Computed values

[DFT (r2SCAN)] CaZnSn in P4/nmm, tetragonal: product of resistivity and electron mean free path along the c direction = 125.5 10⁻¹⁶ Ω m²
[DFT (r2SCAN)] In₄NSb₃ in Amm2, orthorhombic: D(E) averaged from about 0.2 eV below to about 0.2 eV above E_F = 0.275 states/eV per atom
[hybrid DFT (HSE06)] ordered In₀.₂Al₀.₈P in I4̄m2, tetragonal: atomic volume = 21.5 A^3/atom
[Stillinger-Weber (force field)] ordered Cd₀.₅Hg₀.₅Se₀.₂₅S₀.₂₅Te₀.₅ in Pm, monoclinic: bulk elastic modulus = 49 GPa